| Crystal | Symmetry | Case | Theory | Remark | Result |
|---|---|---|---|---|---|
| Si2CSn | Pmm2, #25 | P = 6 GPa | DFT (PBE) | - | distance from carbon to the furthest atom in its first coordination sphere 1.888 angstrom; relative volume variation -5.389 % |
| Au2In | P63/mmc | - | DFT (r2SCAN) | - | near-Fermi-level density of states (DOS, window half-width ≈ 0.2 eV) 0.249 states/eV per atom |
| SnSi3O8 | C2/m | +4.5% shear strain between [100] and [010] | DFT (LDA) | - | directionally averaged hole effective mass (harmonic mean) 1.426 m_0 |
| CoNi3Si4 | Pm | +1.5% biaxial strain in the (010) plane | CHGNet 0.3.0 (machine-learned potential) | doubtful: it relaxed to a cell whose proportions differ from the given one's by over 8% | atomic volume 12.1 Å3/atom |